Calculated properties

gas-phase ion-pair formation e⁻ + MoO2Cl(NEtMe) → MoO2Cl⁻ + NEtMe⁺ (rearranged) + e⁻ by r²SCAN-D4//ωB97X-D3(BJ) (remark: not checked against measurements; a ground state's spin is unsure) => thermochemical threshold energy at 0 K 6.66 eV
the gas-phase dissociative electron attachment e⁻ + Rh(EtCp) → Rh + EtCp⁻ by ωB97M-V//ωB97X-D3(BJ) (remark: not checked against measurements; a ground state's spin is unsure; an atom's spin-orbit lowering may be too small) => thermochemical threshold energy at 0 K 1.56 eV
gas-phase dissociative ionization e⁻ + ZnMe(vinyl) → ZnMe + C2H3⁺ + 2 e⁻ by r²SCAN-D4//ωB97X-D3(BJ) (remark: not checked against measurements) => thermochemical threshold energy at 0 K 12.00 eV
gas-phase dissociative ionization e⁻ + AsH2Et → AsHEt⁺ + H + 2 e⁻ by CCSD(T)//ωB97X-D3(BJ) (remark: not checked against measurements) => thermochemical threshold energy at 0 K 11.07 eV
ionizing collision of an electron with a free SiH2I2 molecule producing SiH2I + I⁺ + 2e by B2GP-PLYP-D3(BJ)//ωB97X-D3(BJ) (remark: not checked against measurements) => thermochemical threshold energy at 0 K 13.31 eV
the gas-phase ion-pair formation e⁻ + GeOI2 → GeOI⁺ (rearranged) + I⁻ + e⁻ by ωB97M-V//ωB97X-D3(BJ) (remark: not checked against measurements) => thermochemical threshold energy at 0 K 7.00 eV
neutral loss of OH on electron ionization of gaseous GeCl3(OH) (products: GeCl3⁺ + OH + 2 e⁻) by B2GP-PLYP-D3(BJ)//ωB97X-D3(BJ) (remark: not checked against measurements) => thermochemical threshold energy at 0 K 12.61 eV
gas-phase dissociative electron attachment e⁻ + Htfac → tfac⁻ + H, parent molecule: trifluoroacetylacetone (enol), tfac: the neutral radical of the trifluoroacetylacetonato ligand by r²SCAN-D4//ωB97X-D3(BJ) (remark: not checked against measurements) => thermochemical threshold energy at 0 K 0.54 eV
dissociative electron attachment to gas-phase NiF3 yielding F⁻ and NiF2 by B2GP-PLYP-D3(BJ)//ωB97X-D3(BJ) (remark: not checked against measurements; an electronic state is unsure) => thermochemical threshold energy at 0 K -1.76 eV
the gas-phase dissociative ionization e⁻ + InH(NEtMe) → InH⁺ + NEtMe + 2 e⁻ by B2GP-PLYP-D3(BJ)//ωB97X-D3(BJ) (remark: not checked against measurements) => thermochemical threshold energy at 0 K 9.06 eV
gas-phase dissociative ionization e⁻ + CuCp(OH2) → CuCp + H2O⁺ + 2 e⁻ by r²SCAN-D4//ωB97X-D3(BJ) (remark: not checked against measurements) => thermochemical threshold energy at 0 K 13.39 eV
gas-phase ion-pair formation e⁻ + GeMeI2 → GeMeI⁺ + I⁻ + e⁻ by PBE0-D3(BJ)//ωB97X-D3(BJ) (remark: not checked against measurements) => thermochemical threshold energy at 0 K 6.99 eV